Ti4VC2N3 [R3m] by HISS -> density of states within about 0.4 eV of the Fermi level 0.273 states/eV per atom
monoclinic Ca₂LaInSe₂S₂ [#10] by r2SCAN0 -> computed band gap 1.15 eV